Simulation summary

isolated Ag adatom on Rh(110)
functional: PBEsol
minimum adatom–Rh distance in the ground-state adsorption geometry: 2.72 Å
height above the topmost atom of the clean surface at the most stable adsorption site: 1.47 Å
Bader charge at the most stable site: 0.03 e
absolute Hirshfeld spin moment of the adatom at its most stable site: 0.00 Bohr magnetons